Relaxed structures from a DFT study of these cases, among others:
- a bilayer of GaSe-type Ga2SeTe (Te-Ga-Ga-Se from the bottom) on GaSe-type Ga2SeTe (Se-Ga-Ga-Te from the bottom) in AbbA BaaB stacking; sites lettered from the bottom, anions in capitals
- a bilayer of GaSe-type Ga2SeTe (Te-Ga-Ga-Se from the bottom) on GaSe-type Ga2SeTe (Se-Ga-Ga-Te from the bottom) in AbbA CbbC stacking; sites lettered from the bottom, anions in capitals
- a bilayer of GaSe-type Ga2SeTe (Te-Ga-Ga-Se from the bottom) on GaSe-type Ga2SeTe (Se-Ga-Ga-Te from the bottom) midway between AbbA BaaB and AbbA CbbC stacking; sites lettered from the bottom, anions in capitals
- a bilayer of GaSe-type Ga2SeTe (Te-Ga-Ga-Se from the bottom) on GaSe-type Ga2SeTe (Se-Ga-Ga-Te from the bottom) in AbbA AccA stacking; sites lettered from the bottom, anions in capitals
- a bilayer of GaSe-type Ga2SeTe (Te-Ga-Ga-Se from the bottom) on GaSe-type Ga2SeTe (Se-Ga-Ga-Te from the bottom) sliding from AbbA BaaB to AbbA CbbC stacking; sites lettered from the bottom, anions in capitals
- a bilayer of GaSe-type Ga2SeTe (Te-Ga-Ga-Se from the bottom) on GaSe-type Ga2SeTe (Se-Ga-Ga-Te from the bottom) with its upper layer shifted 1/6 of the cell's long diagonal from AbbA AccA stacking; sites lettered from the bottom, anions in capitals
- a bilayer of GaSe-type Ga2SeTe (Te-Ga-Ga-Se from the bottom) on GaSe-type Ga2SeTe (Se-Ga-Ga-Te from the bottom) with its upper layer shifted 5/12 of the cell's long diagonal from AbbA AccA stacking; sites lettered from the bottom, anions in capitals
- a bilayer of GaSe-type Ga2SeTe (Te-Ga-Ga-Se from the bottom) on GaSe-type Ga2SeTe (Se-Ga-Ga-Te from the bottom) with its upper layer shifted 7/12 of the cell's long diagonal from AbbA AccA stacking; sites lettered from the bottom, anions in capitals

They can include metastable forms, forms that only their symmetry keeps from distorting, and reference structures, such as a clean host or a free molecule. Many lattices were held, and may come from another functional.

A free-standing sheet (4 Ga, 2 Se and 2 Te atoms), relaxed in r2SCAN+rVV10:
8
Lattice="3.39 -1.9572 0 3.39 1.9572 0 0 0 27" pbc="T T F"
Se 0 0 6.501
Ga 2.26 0 7.591
Ga 2.26 0 10.02
Te 0 0 11.352
Te 0 0 15.648
Ga 4.52 0 16.98
Ga 4.52 0 19.409
Se 0 0 20.499

A free-standing sheet (4 Ga, 2 Se and 2 Te atoms), relaxed in r2SCAN+rVV10 with the layers' lateral shift held:
8
Lattice="3.39 -1.9572 0 3.39 1.9572 0 0 0 27" pbc="T T F"
Se 0.015 0 6.652
Ga 2.275 0 7.742
Ga 2.247 0 10.171
Te 6.763 0 11.502
Te 1.147 0 15.498
Ga 5.663 0 16.829
Ga 5.635 0 19.258
Se 1.115 0 20.348

A free-standing sheet (4 Ga, 2 Se and 2 Te atoms), relaxed in r2SCAN+rVV10:
8
Lattice="3.39 -1.9572 0 3.39 1.9572 0 0 0 27" pbc="T T F"
Se 0 0 6.852
Ga 2.26 0 7.941
Ga 2.26 0 10.371
Te 0 0 11.702
Te 2.26 0 15.298
Ga 0 0 16.629
Ga 0 0 19.059
Se 2.26 0 20.148

A free-standing sheet (4 Ga, 2 Se and 2 Te atoms), relaxed in r2SCAN+rVV10 with the layers' lateral shift held:
8
Lattice="3.39 -1.9572 0 3.39 1.9572 0 0 0 27" pbc="T T F"
Se 6.77 0 6.819
Ga 2.249 0 7.908
Ga 2.27 0 10.338
Te 0.011 0 11.669
Te 2.814 0 15.331
Ga 0.555 0 16.662
Ga 0.576 0 19.092
Se 2.835 0 20.181

A free-standing sheet (4 Ga, 2 Se and 2 Te atoms), relaxed in r2SCAN+rVV10 with the layers' lateral shift held:
8
Lattice="3.39 -1.9572 0 3.39 1.9572 0 0 0 27" pbc="T T F"
Se 6.774 0 6.784
Ga 2.253 0 7.874
Ga 2.267 0 10.303
Te 0.005 0 11.634
Te 3.385 0 15.366
Ga 1.123 0 16.697
Ga 1.137 0 19.126
Se 3.396 0 20.216

A free-standing sheet (4 Ga, 2 Se and 2 Te atoms), relaxed in r2SCAN+rVV10 with the layers' lateral shift held:
8
Lattice="3.39 -1.9572 0 3.39 1.9572 0 0 0 27" pbc="T T F"
Se 0.004 0 6.806
Ga 2.264 0 7.896
Ga 2.257 0 10.325
Te 6.775 0 11.656
Te 3.96 0 15.344
Ga 1.698 0 16.675
Ga 1.691 0 19.104
Se 3.951 0 20.194

A free-standing sheet (4 Ga, 2 Se and 2 Te atoms), relaxed in r2SCAN+rVV10:
8
Lattice="3.39 -1.9572 0 3.39 1.9572 0 0 0 27" pbc="T T F"
Se 0 0 6.84
Ga 2.26 0 7.929
Ga 2.26 0 10.359
Te 0 0 11.689
Te 4.52 0 15.311
Ga 2.26 0 16.641
Ga 2.26 0 19.071
Se 4.52 0 20.16

A free-standing sheet (4 Ga, 2 Se and 2 Te atoms), relaxed in r2SCAN+rVV10 with the layers' lateral shift held:
8
Lattice="3.39 -1.9572 0 3.39 1.9572 0 0 0 27" pbc="T T F"
Se 6.767 0 6.644
Ga 2.246 0 7.734
Ga 2.272 0 10.164
Te 0.016 0 11.495
Te 5.634 0 15.505
Ga 3.378 0 16.836
Ga 3.404 0 19.266
Se 5.663 0 20.356

A free-standing sheet (4 Ga, 2 Se and 2 Te atoms), relaxed in rev-vdW-DF2:
8
Lattice="3.4169 -1.9727 0 3.4169 1.9727 0 0 0 28" pbc="T T F"
Se 0 0 6.996
Ga 2.278 0 8.107
Ga 2.278 0 10.557
Te 0 0 11.908
Te 0 0 16.092
Ga 4.556 0 17.443
Ga 4.556 0 19.893
Se 0 0 21.004

A free-standing sheet (4 Ga, 2 Se and 2 Te atoms), relaxed in rev-vdW-DF2 with the layers' lateral shift held:
8
Lattice="3.4169 -1.9727 0 3.4169 1.9727 0 0 0 28" pbc="T T F"
Se 0.015 0 7.146
Ga 2.292 0 8.256
Ga 2.266 0 10.707
Te 6.817 0 12.057
Te 1.156 0 15.943
Ga 5.707 0 17.293
Ga 5.681 0 19.744
Se 1.124 0 20.854

A free-standing sheet (4 Ga, 2 Se and 2 Te atoms), relaxed in rev-vdW-DF2:
8
Lattice="3.4169 -1.9727 0 3.4169 1.9727 0 0 0 28" pbc="T T F"
Se 0 0 7.353
Ga 2.278 0 8.462
Ga 2.278 0 10.913
Te 0 0 12.265
Te 2.278 0 15.735
Ga 0 0 17.087
Ga 0 0 19.538
Se 2.278 0 20.647

A free-standing sheet (4 Ga, 2 Se and 2 Te atoms), relaxed in rev-vdW-DF2 with the layers' lateral shift held:
8
Lattice="3.4169 -1.9727 0 3.4169 1.9727 0 0 0 28" pbc="T T F"
Se 6.825 0 7.318
Ga 2.269 0 8.428
Ga 2.286 0 10.879
Te 0.01 0 12.23
Te 2.838 0 15.77
Ga 0.561 0 17.121
Ga 0.579 0 19.572
Se 2.856 0 20.682

A free-standing sheet (4 Ga, 2 Se and 2 Te atoms), relaxed in rev-vdW-DF2 with the layers' lateral shift held:
8
Lattice="3.4169 -1.9727 0 3.4169 1.9727 0 0 0 28" pbc="T T F"
Se 6.83 0 7.286
Ga 2.274 0 8.396
Ga 2.282 0 10.847
Te 0.003 0 12.198
Te 3.414 0 15.802
Ga 1.135 0 17.153
Ga 1.143 0 19.604
Se 3.42 0 20.714

A free-standing sheet (4 Ga, 2 Se and 2 Te atoms), relaxed in rev-vdW-DF2 with the layers' lateral shift held:
8
Lattice="3.4169 -1.9727 0 3.4169 1.9727 0 0 0 28" pbc="T T F"
Se 0.004 0 7.315
Ga 2.281 0 8.424
Ga 2.276 0 10.876
Te 6.828 0 12.226
Te 3.992 0 15.774
Ga 1.71 0 17.124
Ga 1.705 0 19.576
Se 3.983 0 20.685

A free-standing sheet (4 Ga, 2 Se and 2 Te atoms), relaxed in rev-vdW-DF2:
8
Lattice="3.4169 -1.9727 0 3.4169 1.9727 0 0 0 28" pbc="T T F"
Se 0 0 7.354
Ga 2.278 0 8.463
Ga 2.278 0 10.915
Te 0 0 12.264
Te 4.556 0 15.736
Ga 2.278 0 17.085
Ga 2.278 0 19.537
Se 4.556 0 20.646

A free-standing sheet (4 Ga, 2 Se and 2 Te atoms), relaxed in rev-vdW-DF2 with the layers' lateral shift held:
8
Lattice="3.4169 -1.9727 0 3.4169 1.9727 0 0 0 28" pbc="T T F"
Se 6.822 0 7.141
Ga 2.266 0 8.251
Ga 2.287 0 10.702
Te 0.014 0 12.053
Te 5.68 0 15.947
Ga 3.408 0 17.298
Ga 3.428 0 19.749
Se 5.707 0 20.859

A free-standing sheet (4 Ga, 2 Se and 2 Te atoms), relaxed in optB86b-vdW:
8
Lattice="3.4078 -1.9675 0 3.4078 1.9675 0 0 0 28" pbc="T T F"
Se 0 0 7.002
Ga 2.272 0 8.115
Ga 2.272 0 10.561
Te 0 0 11.914
Te 0 0 16.086
Ga 4.544 0 17.439
Ga 4.544 0 19.885
Se 0 0 20.998

A free-standing sheet (4 Ga, 2 Se and 2 Te atoms), relaxed in optB86b-vdW with the layers' lateral shift held:
8
Lattice="3.4078 -1.9675 0 3.4078 1.9675 0 0 0 28" pbc="T T F"
Se 0.015 0 7.148
Ga 2.286 0 8.261
Ga 2.26 0 10.707
Te 6.799 0 12.06
Te 1.153 0 15.94
Ga 5.692 0 17.293
Ga 5.665 0 19.739
Se 1.121 0 20.852

A free-standing sheet (4 Ga, 2 Se and 2 Te atoms), relaxed in optB86b-vdW:
8
Lattice="3.4078 -1.9675 0 3.4078 1.9675 0 0 0 28" pbc="T T F"
Se 0 0 7.355
Ga 2.272 0 8.467
Ga 2.272 0 10.913
Te 0 0 12.267
Te 2.272 0 15.733
Ga 0 0 17.087
Ga 0 0 19.533
Se 2.272 0 20.645

A free-standing sheet (4 Ga, 2 Se and 2 Te atoms), relaxed in optB86b-vdW with the layers' lateral shift held:
8
Lattice="3.4078 -1.9675 0 3.4078 1.9675 0 0 0 28" pbc="T T F"
Se 6.807 0 7.322
Ga 2.263 0 8.435
Ga 2.28 0 10.881
Te 0.01 0 12.234
Te 2.83 0 15.766
Ga 0.56 0 17.119
Ga 0.577 0 19.565
Se 2.849 0 20.678

A free-standing sheet (4 Ga, 2 Se and 2 Te atoms), relaxed in optB86b-vdW with the layers' lateral shift held:
8
Lattice="3.4078 -1.9675 0 3.4078 1.9675 0 0 0 28" pbc="T T F"
Se 6.812 0 7.288
Ga 2.268 0 8.401
Ga 2.276 0 10.847
Te 0.003 0 12.2
Te 3.405 0 15.8
Ga 1.132 0 17.153
Ga 1.14 0 19.599
Se 3.411 0 20.712

A free-standing sheet (4 Ga, 2 Se and 2 Te atoms), relaxed in optB86b-vdW with the layers' lateral shift held:
8
Lattice="3.4078 -1.9675 0 3.4078 1.9675 0 0 0 28" pbc="T T F"
Se 0.003 0 7.315
Ga 2.275 0 8.428
Ga 2.27 0 10.874
Te 6.811 0 12.227
Te 3.981 0 15.773
Ga 1.706 0 17.126
Ga 1.701 0 19.572
Se 3.972 0 20.685

A free-standing sheet (4 Ga, 2 Se and 2 Te atoms), relaxed in optB86b-vdW:
8
Lattice="3.4078 -1.9675 0 3.4078 1.9675 0 0 0 28" pbc="T T F"
Se 0 0 7.352
Ga 2.272 0 8.464
Ga 2.272 0 10.911
Te 0 0 12.263
Te 4.544 0 15.737
Ga 2.272 0 17.089
Ga 2.272 0 19.536
Se 4.544 0 20.648

A free-standing sheet (4 Ga, 2 Se and 2 Te atoms), relaxed in optB86b-vdW with the layers' lateral shift held:
8
Lattice="3.4078 -1.9675 0 3.4078 1.9675 0 0 0 28" pbc="T T F"
Se 6.803 0 7.143
Ga 2.26 0 8.256
Ga 2.281 0 10.702
Te 0.015 0 12.055
Te 5.665 0 15.945
Ga 3.398 0 17.298
Ga 3.42 0 19.744
Se 5.692 0 20.857

A free-standing sheet (4 Ga, 2 Se and 2 Te atoms), relaxed in LDA:
8
Lattice="3.3475 -1.9327 0 3.3475 1.9327 0 0 0 27" pbc="T T F"
Se 0 0 6.598
Ga 2.232 0 7.691
Ga 2.232 0 10.092
Te 0 0 11.425
Te 0 0 15.575
Ga 4.463 0 16.908
Ga 4.463 0 19.309
Se 0 0 20.402

A free-standing sheet (4 Ga, 2 Se and 2 Te atoms), relaxed in LDA with the layers' lateral shift held:
8
Lattice="3.3475 -1.9327 0 3.3475 1.9327 0 0 0 27" pbc="T T F"
Se 0.011 0 6.752
Ga 2.243 0 7.845
Ga 2.222 0 10.246
Te 6.682 0 11.58
Te 1.129 0 15.42
Ga 5.588 0 16.754
Ga 5.568 0 19.155
Se 1.105 0 20.248

A free-standing sheet (4 Ga, 2 Se and 2 Te atoms), relaxed in LDA:
8
Lattice="3.3475 -1.9327 0 3.3475 1.9327 0 0 0 27" pbc="T T F"
Se 0 0 7
Ga 2.232 0 8.092
Ga 2.232 0 10.494
Te 0 0 11.83
Te 2.232 0 15.17
Ga 0 0 16.506
Ga 0 0 18.908
Se 2.232 0 20

A free-standing sheet (4 Ga, 2 Se and 2 Te atoms), relaxed in LDA with the layers' lateral shift held:
8
Lattice="3.3475 -1.9327 0 3.3475 1.9327 0 0 0 27" pbc="T T F"
Se 6.686 0 6.957
Ga 2.223 0 8.049
Ga 2.24 0 10.45
Te 0.01 0 11.786
Te 2.78 0 15.214
Ga 0.55 0 16.55
Ga 0.567 0 18.951
Se 2.799 0 20.043

A free-standing sheet (4 Ga, 2 Se and 2 Te atoms), relaxed in LDA with the layers' lateral shift held:
8
Lattice="3.3475 -1.9327 0 3.3475 1.9327 0 0 0 27" pbc="T T F"
Se 6.69 0 6.913
Ga 2.227 0 8.005
Ga 2.237 0 10.407
Te 0.004 0 11.742
Te 3.343 0 15.258
Ga 1.11 0 16.593
Ga 1.121 0 18.995
Se 3.352 0 20.087

A free-standing sheet (4 Ga, 2 Se and 2 Te atoms), relaxed in LDA with the layers' lateral shift held:
8
Lattice="3.3475 -1.9327 0 3.3475 1.9327 0 0 0 27" pbc="T T F"
Se 0.002 0 6.944
Ga 2.234 0 8.037
Ga 2.231 0 10.438
Te 6.691 0 11.772
Te 3.909 0 15.228
Ga 1.675 0 16.562
Ga 1.671 0 18.963
Se 3.903 0 20.056

A free-standing sheet (4 Ga, 2 Se and 2 Te atoms), relaxed in LDA:
8
Lattice="3.3475 -1.9327 0 3.3475 1.9327 0 0 0 27" pbc="T T F"
Se 0 0 6.988
Ga 2.232 0 8.08
Ga 2.232 0 10.482
Te 0 0 11.816
Te 4.463 0 15.184
Ga 2.232 0 16.518
Ga 2.232 0 18.92
Se 4.463 0 20.012

A free-standing sheet (4 Ga, 2 Se and 2 Te atoms), relaxed in LDA with the layers' lateral shift held:
8
Lattice="3.3475 -1.9327 0 3.3475 1.9327 0 0 0 27" pbc="T T F"
Se 6.687 0 6.743
Ga 2.224 0 7.836
Ga 2.238 0 10.237
Te 0.01 0 11.571
Te 5.57 0 15.429
Ga 3.341 0 16.763
Ga 3.355 0 19.164
Se 5.587 0 20.257

A free-standing sheet (4 Ga, 2 Se and 2 Te atoms), relaxed in r2SCAN+rVV10 with the layers' lateral shift held:
8
Lattice="3.39 -1.9572 0 3.39 1.9572 0 0 0 27" pbc="T T F"
Se 3.388 1.944 6.728
Ga 2.257 -0.013 7.818
Ga 2.263 0.01 10.248
Te 3.392 -1.942 11.579
Te 3.388 0.474 15.421
Ga 1.127 0.479 16.752
Ga 1.133 0.502 19.182
Se 3.392 0.502 20.272
